First-principles data

WO3 (P-42_1m), -0.8% uniaxial strain along [001] by SOGGA11 (remark: doubtful) → mh* (harmonic average over directions) 1.788 m_e
ordered K0.5Na0.5CuS (Pmma), Cm order with 57% unlike pairs by r²SCAN → mh* (harmonic average over directions) 0.301 m_e, configurational energy (Imm2 ordering taken as zero) 0.623 meV/atom
ordered Tl2Cd0.5Hg0.5SiSe4 (P-42m), on the lattice of Tl4CdHgSi2Te8 by GGA-PBEsol → mh* (harmonic average over directions) 1.014 m_e, median energy of optical transitions 3.769 eV
C6H6N2O5 (P2_1/c), at 4 GPa by rVV10 (remark: doubtful) → mh* (harmonic average over directions) 7.679 m_e